With DFT-r2SCAN, we obtain for Heusler LaAg2In an interband ε2 (0.5 eV) of 37, an interband ε2 (0.75 eV) of 31, an interband ε2 (1 eV) of 32, an interband ε2 (1.25 eV) of 37, an interband ε2 (1.5 eV) of 32 and an interband ε2 (2 eV) of 12.
Calculations on SrMgBi2 in P4/nmm with r2SCAN+rVV10 yield an interband ε2 (0.5 eV) of 0.91, an interband ε2 (0.75 eV) of 0.89, an interband ε2 (1 eV) of 1.1, an interband ε2 (1.25 eV) of 1.1, an interband ε2 (1.5 eV) of 1.2 and an interband ε2 (2 eV) of 4.1.